First-principles data

When Al on Si's site next to In on Si's site in diamond cubic Si in Fd-3m (charge -1, spin 1/2, about C3v symmetry, nucleus: Si with 4 Si at 2.34 to 2.36 Å, 6.17 Å from the atom with the most spin, mean of 3 alike) is calculated with HSE06 (remark: the isotropic part lacks core polarization), the ²⁹Si isotropic hf coupling (Axx + Ayy + Azz)/3 is -15.8 MHz and the ²⁹Si anisotropic hyperfine parameter b (with A∥ = a + 2b) is -3.06 MHz.